Within PBE, a neutral P vacancy in LaFe4P12 (space group Im-3) (34-atom cell, from the pure elements) is found to have a defect formation energy of 2.9 eV.
B₂CoFe₃ (space group Fmm2) was studied in LDA, where its volume equals 8 Å³ per atom.
the (010) Cd₂HgSTe₂ surface (space group Imm2) (6.7 Å film) was studied in LDA, where its electron affinity equals 4.5 eV.
Within PW91, a neutral titanium vacancy defect (site 1 of 2) in O₈Ti₃W (space group Cmmm) (24-atom cell, from the pure elements) is found to have a defect formation energy of 3.9 eV.
Within PBE, K substituting for Rb (17-fold site) in Rb4Au7Sn2 (space group R-3m) (1 in 8) is found to have a lattice constant a of 6.945 Å, a lattice constant c of 29.54 Å, a mean distance from the doped site to its 17 nearest neighbours of 3.919 Å and a change in volume per atom of -0.344 %.
An ultrathin sheet of Br₃ClF₂V₂ was studied in PBE, where its net moment equals 0.5 μB per atom.
Within MACE-MPA-0 (machine-learned potential), neutral zinc on the magnesium site in MgO₄Zn₃ (space group Pm3̄m) (32-atom cell, from the pure elements) is found to have a defect formation energy of 2.9 eV.
Within HSE06@PBE, BiSb₃Sn₂Te₈ (space group Cm) (remark: doubtful: the step to a band edge, which was taken from another method's bands, may not hold here) is found to have a theoretical band gap of 0.3 eV.
Within PBE+D3(BJ), a neutral Sb-on-Te antisite (site 4 of 5) in Sb6Se4Te5 (space group P1) (30-atom cell) is found to have a theoretical gap between filled and empty levels of 0.000 eV.
Within r²SCAN+rVV10, Y3AgAu2Mg3 (space group Amm2) (remark: doubtful: it includes the strain energy of another functional's geometry) is found to have an energy of mixing from YAgMg and YAuMg in the P-62m structure of -0.696 meV/atom.
Within PBE, the (110) rock-salt indium monoselenide surface (6.3 Å film) is found to have a surface energy of 0.3 J/m².
Within PW91, the (110) zinc-blende cobalt mononitride surface (4.5 Å film) is found to have a work function of 5.1 eV.
the (110) MoSi₄W surface (space group P4/mmm) (9.0 Å film) was studied in PBEsol, where its work function equals 4.4 eV.
Within WC, Al₃AsP₂ (space group Imm2) is found to have a theoretical band gap of 1.4 eV.
GeN₄O₂Si₃ (space group P1) was studied in LDA, where its theoretical band gap equals 4.1 eV.
Within rVV10, an ultrathin sheet of SeTeW (space group P6₃mc) (1 layer) (remark: doubtful) is found to have an ionization potential of 5.4 eV.